DFT results

asymmetric CSL boundary of fcc Rh with an C interstitial, Σ75, 52.2°, (3 -4 0)/(2 -11 10), ML-potential energy ranking 2 of 141 (1 = lowest energy), solute loading 0.92 atoms per nm² by GGA-PBEsol (remark: not checked against measurements) → energy change on moving the solute from its most stable site in bulk Rh to this site (negative if bound) -0.69 eV